| Crystal | System | Theory | Remark | Result |
|---|---|---|---|---|
| reaction Co(iPr-amd)2* → Co(CH3CH(CH2)NC(CH3)NCH(CH3)CH3)(iPr-amd)* + H* on Co/Si-terminated CoSi(100) | iPr-amd: N,N'-diisopropylacetamidinate | rev-vdW-DF2 | this method puts whole depositions too far uphill; close to its periodic image, so may depend on the cell's size | reaction energy (each species adsorbed separately) -0.16 eV |
| bare Mo(110) | reaction C4H9S* → C4H9* + S* at a full inhibitor layer of butanethiol (bound by BuSH → C4H9S* + ½ H2; 5.9 per nm²), 1.54 nm² cell | transition-state theory on optB88-vdW//r2SCAN+rVV10 | r2SCAN+rVV10 missed its lab check on layers' densities and losses; a structure isn't fully relaxed; the loss may only thin the layer; the product can fall back, so it assumes a further step that takes 1 s; the products may lie far above their lowest places | log10 of the net rate per site in s⁻¹, ignoring competing reactions (150 °C) -0.7; log10 of the net rate per site in s⁻¹, ignoring competing reactions (250 °C) -0.6; log10 of the net rate per site in s⁻¹, ignoring competing reactions (350 °C) -0.5; log10 of the net rate per site in s⁻¹, ignoring competing reactions (450 °C) -0.4 |
| 4H hexagonal BiScO3 | stress-free | HSE06 on r2SCAN+rVV10 geometries | not checked against measurements; the 4H hexagonal cell's phonons weren't tested | energy relative to the perovskite phase 289.8 meV per formula unit |
| substitutional Cu (Ru site, 4.2 Å deep) in Ru/Si-terminated RuSi(110) (CsCl prototype) | - | r2SCAN+rVV10 on rescaled rev-vdW-DF2 geometries | the same calculation in rev-vdW-DF2 missed its lab check on pure metals | substitution energy (Cu taken from solid Cu, Ru returned to solid Ru) 2.49 eV |
| CCHCHCHCCC adsorbate on the Al/Co-terminated CoAl(110) facet | - | rev-vdW-DF2 | this method missed its lab check | formation energy (against CH4(g) and H2(g)) 8.83 eV |
| AlMe3 on the 2×1-reconstructed Si(100) surface, F-terminated with one F on each dimer atom | coverage 0.85 per nm², reacted: split into AlC2H6F (with F from the surface, on F) and CH3 (on Si), 1 Al-C bond opened | HSE06-D3//r2SCAN+rVV10 | not checked against measurements; counts from the monomer, though the vapour can be largely dimers; other products may be lower | reactive adsorption energy from the gas (negative if exothermic) -2.25 eV |
| (0001) surface of β-Si3N4 with NH2 and NH coverages of 6.0 and 6.0 nm⁻² | B atom (in BClH2N; bonded to N and Cl, and to N of the surface) of the adsorbed product of the step N-BCl2* + NH3 → N-BCl(NH2)* + HCl (earlier: BCl3 binds at N-H and loses Cl as HCl), areal coverage of 0.67 per square nanometer | HSE06 ΔSCF on r2SCAN+rVV10 geometries | its lab check passed, but had no case like this; the product may have lower forms | core-level B 1s binding energy (from the vacuum level of the adsorbate-free surface, calibrated to one measured line) 195.11 eV |
| SO2/NH-terminated TiN(111), NH filling the next N layer | coverage 1.08 × 10¹⁴ cm⁻², molecular state | r2SCAN+rVV10 | an idealized termination | net Bader charge on the adsorbate -0.44 e; work function change on adsorption 1.33 eV |
| the aqueous cleavage of the Sn-O bond of Sn(OH)2F-OSn(OH)3 (a cluster model of SnO2) by water | 3 further explicit waters, in pure water, hydrolysis | PBE0-D3(BJ)/SMD//B3LYP-D4 | this method missed its lab check; the change with temperature is unreliable; the metal has fewer neighbors than in many solids, so may react far more easily than its film; the metal may hold too few waters; ωB97M-V's barriers on metals are below measured ones; forms with a further bridge, which can be much lower, were left out | log10 of the Eyring rate per bond in s⁻¹ (80 °C, in pure water) 7.0; log10 of the Eyring rate per bond in s⁻¹ (160 °C, in pure water) 8.0 |
| Si substituting for Ni at the Σ5 (210)[001] symmetric tilt grain boundary in NiAl with the CsCl structure | solute replacing Ni at 2.7 Å from the GB plane, coverage of 1 atom per 0.73 nm² | DFT (r2SCAN) | not checked against measurements | segregation energy from a substitutional site in bulk NiAl (negative if bound) -0.60 eV |
| gas-phase dissociative ionization e⁻ + SnH3Me → SnH3⁺ + CH3 + 2 e⁻ | - | CCSD(T)//ωB97X-D3(BJ) | not checked against measurements | thermochemical threshold energy at 0 K 10.54 eV |
| an isolated pair of neutral Cs and Tl atoms | lowest electronic state found, classical scattering by the repulsive part of the potential, by centre-of-mass energy | scalar-relativistic PBE0 | not checked against measurements | momentum-transfer cross section (at 100 eV) 6.33 Å²; momentum-transfer cross section (at 300 eV) 4.07 Å²; momentum-transfer cross section (at 1000 eV) 2.36 Å²; momentum-transfer cross section (at 3000 eV) 1.32 Å² |
| gas-phase ion-pair formation e⁻ + Ta(NtBu)(NEtMe)2 → Ta(NtBu)(NEtMe)⁻ + NEtMe⁺ (rearranged) + e⁻ | - | PBE0-D3(BJ)//ωB97X-D3(BJ) | not checked against measurements | thermochemical threshold energy at 0 K 8.59 eV |
| a-InGaO (In:Ga = 1:1) | O atom (neighbours Ga at 1.93 Å (which has 4 O), In at 2.08 Å (5 O), In at 2.22 Å (6 O), In at 2.32 Å (6 O); 2.05 Å from the defect) at an O vacancy (charge +2; the missing O was bonded to 4 In; nearest metals In at 2.1 Å, In at 2.2 Å, In at 2.5 Å, In at 2.7 Å and Ga at 3.7 Å), convolved with a 1 eV broadening function, energies calibrated on the observed peak of ZnO | LAK with a full core hole on r2SCAN geometries | such values missed their lab check; a learned potential made the glass | onset of the O K-edge absorption (where the cross-section reaches 0.25 Mb) 532.17 eV; centroid of the O K-edge absorption (over 528 to 548 eV) 538.41 eV; peak energy of the O K-edge absorption (1st of 3 peaks) 534.2 eV; peak energy of the O K-edge absorption (2nd of 3 peaks) 537.3 eV; peak energy of the O K-edge absorption (3rd of 3 peaks) 545.3 eV |
| the reaction CH3C(CH2)CC(CH2)CH3* + O* → CH3C(CH)CC(CH2)CH3* + OH* on Ru(10-11) | - | RPBE//rev-vdW-DF2 | - | activation barrier from the separately adsorbed reactants 1.22 eV |
| gaseous BH(NMe3) | name: hydrido(trimethylamine)boron | binary-encounter-Bethe (BEB) theory on Hartree-Fock orbitals with an ωB97M-V threshold | not checked against measurements; a ground state's spin is unsure | electron-impact ionization rate coefficient (Maxwellian electrons, kT = 2 eV) 2.2e-15 m³/s; electron-impact ionization rate coefficient (Maxwellian electrons, kT = 3 eV) 8.4e-15 m³/s; electron-impact ionization rate coefficient (Maxwellian electrons, kT = 5 eV) 3.1e-14 m³/s; electron-impact ionization rate coefficient (Maxwellian electrons, kT = 10 eV) 1.2e-13 m³/s |